Simulation summary

Formula & Space group & Case & Theory & Remark & Result \\
\hline
OsSi & Pm-3m, no. 221 & +3% shear strain between [110] and [001] & MACE-MPA-0 (machine-learned potential) & - & elastic strain energy 2.421 meV atom⁻¹; shear stress τ 2.032 GPa \\
Au3Ag3Sn2 & Pmm2 & +1.6% uniaxial strain along [010], other dimensions held & PBEsol & - & elastic strain energy 2.057 meV atom⁻¹; axial stress under uniaxial loading (tensile positive) 2.330 GPa \\
HfS$_4$Sn & Cmmm, no. 65 & -1% biaxial strain in the (001) plane & PBE & - & elastic strain energy 1.793 meV atom⁻¹; avg. in-plane stress (+ = tension) -1.155 GPa \\
MnFe2Ni2 & I4mm & +1% uniaxial strain along [001] & MEAM (force field) & - & elastic strain energy 0.401 meV atom⁻¹; axial stress under uniaxial loading (tensile positive) 1.141 GPa \\
LiNbO$_3$ & P4mm, no. 99 & +1.12% shear strain between [001] and [110] & PBEsol & - & elastic strain energy 0.177 meV atom⁻¹; shear stress τ 0.423 GPa \\
Ge$_2$NiPd & Pmn2$_1$, no. 31 & -4.5% biaxial strain in the (001) plane & SevenNet-l3i5 (machine-learned potential) & - & elastic strain energy 23.08 meV atom⁻¹; avg. in-plane stress (+ = tension) -5.421 GPa \\
Al$_5$AsSb$_4$ & R3m, no. 160 & -2% biaxial strain in the (0001) plane & PET-OMat-S (machine-learned potential) & - & elastic strain energy 8.513 meV atom⁻¹; avg. in-plane stress (+ = tension) -2.430 GPa \\
rhombohedral BaTiO3 & R3m & +1.6% biaxial strain in the (10-10) plane, other dimensions held & rigid-ion Morse (force field) & doubtful & elastic strain energy 7.774 meV atom⁻¹; avg. in-plane stress (+ = tension) 5.844 GPa \\
PbSnTe$_2$ & P4/mmm, no. 123 & +0.8% uniaxial strain along [001] & PBEsol & - & elastic strain energy 0.797 meV atom⁻¹; axial stress under uniaxial loading (tensile positive) 0.985 GPa \\
CuAu-ordered AsGa$_2$P & - & +2% biaxial strain in the (001) plane & PBEsol & - & elastic strain energy 6.488 meV atom⁻¹; avg. in-plane stress (+ = tension) 2.345 GPa \\
monoclinic NbHfSi$_2$O$_8$ & P2, monoclinic & -3.6% [100] uniaxial strain & PBE & - & elastic strain energy 6.898 meV atom⁻¹; axial stress under uniaxial loading (tensile positive) -5.397 GPa \\
KBiHf2O6 & Pmm2 & -1.5% uniaxial strain along [100] & PBEsol & - & elastic strain energy 2.441 meV atom⁻¹; axial stress under uniaxial loading (tensile positive) -3.565 GPa \\
Ca$_4$OPSb & I4mm, no. 107 & +1.6% biaxial strain in the (001) plane & SevenNet-l3i5 (machine-learned potential) & - & elastic strain energy 4.585 meV atom⁻¹; avg. in-plane stress (+ = tension) 1.826 GPa \\
BaBiFeO$_6$Sr & F-43m, no. 216 & -0.5% uniaxial strain along [110] & PET-OMat-S (machine-learned potential) & not the ground state & elastic strain energy 0.189 meV atom⁻¹; axial stress under uniaxial loading (tensile positive) -0.849 GPa \\
AlInO$_6$Zn$_3$ & R3m, no. 160 & +1% biaxial strain in the (0001) plane & LAK & - & elastic strain energy 1.687 meV atom⁻¹; avg. in-plane stress (+ = tension) 2.481 GPa \\
D019 GaTi$_3$ & P6$_3$/mmc, no. 194 & -1.5% uniaxial strain along [11-20] & PET-MAD-S 1.6+D3(BJ) (machine-learned potential) & - & elastic strain energy 1.600 meV atom⁻¹; axial stress under uniaxial loading (tensile positive) -2.359 GPa \\
GaInO$_4$Zn & R3m, no. 160 & -1.5% biaxial strain in the (0001) plane & PBE & - & elastic strain energy 4.516 meV atom⁻¹; avg. in-plane stress (+ = tension) -4.102 GPa \\
Ge$_3$Pt$_4$Si & Pm, no. 6 & +2% biaxial strain in the (001) plane & PET-MAD-S 1.6 (machine-learned potential) & - & elastic strain energy 7.643 meV atom⁻¹; avg. in-plane stress (+ = tension) 3.615 GPa \\
CuZr & Cm, no. 8 & -0.75% biaxial strain in the (001) plane & MACE-MPA-0 (machine-learned potential) & - & elastic strain energy 0.718 meV atom⁻¹; avg. in-plane stress (+ = tension) -0.835 GPa \\
S$_3$SeSnZr & P3m1, no. 156 & -3.6% biaxial strain in the (0001) plane, other dimensions held & MACE-MPA-0+D3(BJ) (machine-learned potential) & - & elastic strain energy 33.23 meV atom⁻¹; avg. in-plane stress (+ = tension) -6.976 GPa \\
PAsO4 & Pnma & -2.4% biaxial strain in the (001) plane & r2SCAN+rVV10 & - & elastic strain energy 5.617 meV atom⁻¹; avg. in-plane stress (+ = tension) -3.100 GPa \\
ε-Ag$_2$O$_{11}$V$_4$ & C2/m, no. 12 & +3% uniaxial strain along [001], other dimensions held & PBE & - & elastic strain energy 2.510 meV atom⁻¹; axial stress under uniaxial loading (tensile positive) 2.465 GPa \\
Sc7AlN8 & C2/m & +1.5% uniaxial strain along [010] & MACE-MPA-0 (machine-learned potential) & - & elastic strain energy 2.825 meV atom⁻¹; axial stress under uniaxial loading (tensile positive) 5.358 GPa \\
AlIn$_2$O$_6$Sc & R3, no. 146 & +2% uniaxial strain along [0001], other dimensions held & PBEsol & - & elastic strain energy 3.024 meV atom⁻¹; axial stress under uniaxial loading (tensile positive) 4.881 GPa \\
Al$_3$As$_4$Ga & P-43m, no. 215 & -2.25% biaxial strain in the (111) plane, other dimensions held & r2SCAN & - & elastic strain energy 14.72 meV atom⁻¹; avg. in-plane stress (+ = tension) -4.739 GPa \\
Bi$_2$Se & P-3m1, no. 164 & -2.4% biaxial strain in the (10-10) plane & SevenNet-l3i5 (machine-learned potential) & - & elastic strain energy 5.645 meV atom⁻¹; avg. in-plane stress (+ = tension) -1.167 GPa \\
InGaN2 & P-4m2 & +2% uniaxial strain along [110] & GFN1-xTB (tight binding) & - & elastic strain energy 1.430 meV atom⁻¹; axial stress under uniaxial loading (tensile positive) 1.567 GPa \\
Ge7Si3 & R3m & -3% uniaxial strain along [11-20], other dimensions held & Tersoff (force field) & - & elastic strain energy 10.36 meV atom⁻¹; axial stress under uniaxial loading (tensile positive) -5.134 GPa \\
BaMo6S8 & R-3 & -1.5% biaxial strain in the (0001) plane, other dimensions held & MACE-MPA-0 (machine-learned potential) & - & elastic strain energy 2.779 meV atom⁻¹; avg. in-plane stress (+ = tension) -1.572 GPa \\
zinc-blende InSb & - & +1% uniaxial strain along [001] & optB88-vdW & - & elastic strain energy 0.378 meV atom⁻¹; axial stress under uniaxial loading (tensile positive) 0.340 GPa \\
Cd6SSe2Te3 & Cm & -2.25% biaxial strain in the (001) plane, other dimensions held & Stillinger-Weber (force field) & - & elastic strain energy 10.76 meV atom⁻¹; avg. in-plane stress (+ = tension) -2.619 GPa \\
BaSrTiZrO6 & F-43m & -1.6% biaxial strain in the (001) plane & CHGNet 0.3.0 (machine-learned potential) & - & elastic strain energy 6.582 meV atom⁻¹; avg. in-plane stress (+ = tension) -4.998 GPa \\